When a neutral Ga vacancy (V_Ga) in ordered Ga0.5Al0.5N (P3m1) (36-atom cell) is calculated with PBEsol, the net spin magnetic moment per cell is 2.999 Bohr magnetons and the maximum local spin moment is 0.409 Bohr magnetons.

When a neutral Si vacancy (V_Si) in rutile-type SiO2 (24-atom cell) is calculated with r2SCAN (remark: doubtful: the moment doesn't fit the electron count, so bands are partly filled on this k-mesh), the net spin magnetic moment per cell is 3.795 Bohr magnetons and the maximum local spin moment is 0.495 Bohr magnetons.

When Sn substituting for Al (Sn_Al) (site 2 of 3) in ordered Al1.5Ga0.5O3 (R3) (1 in 12) is calculated with RPBE+D3, the net spin magnetic moment per cell is 0.926 Bohr magnetons and the maximum local spin moment is 0.254 Bohr magnetons.

When Fe substituting for Ga (Fe_Ga) in chalcopyrite In0.5Ga0.5P (I-42d) (1 in 8) is calculated with LDA (remark: doubtful: the moment doesn't fit the electron count, so bands are partly filled on this k-mesh), the net spin magnetic moment per cell is 3.591 Bohr magnetons and the maximum local spin moment is 2.699 Bohr magnetons.